First-principles data

With HISS, we obtain for a Si dangling bond (backed by three C) near the interface of SiO2 on the polar faces of 4H-SiC (0.8 Å into the 4H-SiC from interface 1, the Si face, (0001), of 4H-SiC against SiO2, total charge 0, reaction: Si-Cl + H2O → Si-OH + HCl) (remark: one path at one site in one model; an end point may not be fully relaxed; not checked against measurements) an E(initial) w.r.t. isolated passivated site (q = 0) + gas-phase H₂O of 0.12 eV, a transition-state energy relative to the isolated neutral passivated site and gas-phase H₂O of 1.86 eV and an energy of the final configuration relative to an isolated uncharged passivated centre and one H₂O molecule in vacuum of -0.19 eV.